First-principles data

[r2SCAN+rVV10] GaAs(110) surface without adsorbates, reaction Zn(CH3)2(g) → ZnCH3* + CH3* (dissociative adsorption; ZnCH3 goes to the As atom and CH3 to the Ga atom) at two bonded surface atoms (bare Ga and bare As), surface cell area 1.35 nm²: length of the new Zn-As bond in the product = 2.34 Å, length of the new C-Ga bond in the product = 1.97 Å